First-principles data

KFeTaS$_3$ (space group No. 11) by r2SCAN → formation energy -1.16 eV per atom
LaSc(PO$_4$)$_2$ (space group No. 164) by r2SCAN → formation energy -3.17 eV per atom
MgNi$_4$Si$_6$ (space group No. 121) by r2SCAN → formation energy -0.24 eV per atom
HfTi$_5$Fe$_4$ (space group No. 123) by r2SCAN → formation energy -0.14 eV per atom
NaH$_2$As$_3$O$_9$ (space group No. 2) by r2SCAN → formation energy -1.35 eV per atom
C$_{14}$H$_{14}$O$_4$ (space group No. 2) by r²SCAN+rVV10 → formation energy -0.24 eV per atom
MnBr$_2$Cl$_2$ (space group No. 15) by r²SCAN+U+rVV10 → formation energy -0.83 eV per atom
RbHCl$_2$ (space group No. 166) by r²SCAN+rVV10 → formation energy -1.44 eV per atom